First-principles data

ordered W0.5Mo0.5O3 (Pm); rev-vdW-DF2; shortest center-to-vertex distance in the Mo coordination polyhedron: 1.678 angstrom; longest Mo–X distance (X = first-shell neighbor): 2.102 angstrom
ordered W0.5Mo0.5Te2 (P21/m); PBE+D3(BJ); shortest center-to-vertex distance in the Mo coordination polyhedron: 2.702 angstrom; longest Mo–X distance (X = first-shell neighbor): 2.872 angstrom